r2SCAN + spin-orbit coupling predicts that positive charge carriers (holes) in Ga2Sr3N4 in Pnna has a Seebeck coefficient S at T = 900 K and doping concentration 1e+18 cm⁻³ of 842 μV K⁻¹, a Seebeck coefficient S at T = 900 K and doping concentration 1e+19 cm⁻³ of 644 μV K⁻¹, a Seebeck coefficient S at T = 900 K and doping concentration 1e+20 cm⁻³ of 446 μV K⁻¹ and a Seebeck coefficient S at T = 900 K and doping concentration 1e+21 cm⁻³ of 247 μV K⁻¹.
r2SCAN+rVV10 gives C4H8CuF2N2O2 in P21/c a r.m.s. amplitude of vibration of oxygen parallel to the a axis at 298 K of 0.154 Å, a b-axis RMS displacement of O at 298 K of 0.142 Å, a 298 K rms displacement ⟨u_c²⟩^(1/2) of oxygen atoms of 0.125 Å, a r.m.s. amplitude of vibration of fluorine parallel to the a axis at 298 K of 0.170 Å, a b-axis RMS displacement of F at 298 K of 0.132 Å and a 298 K rms displacement ⟨u_c²⟩^(1/2) of fluorine atoms of 0.148 Å.